Simulation summary

Q: What does r²SCAN+rVV10 give for BiCsSeS in #160?
A: The mean atoms-in-molecules (AIM) basin volume for Cs is 36.7 Å3, the mean atoms-in-molecules (AIM) basin volume for Bi is 23.4 Å3, the mean atoms-in-molecules (AIM) basin volume for Se is 35.5 Å3 and the mean atoms-in-molecules (AIM) basin volume for S is 31.6 Å3.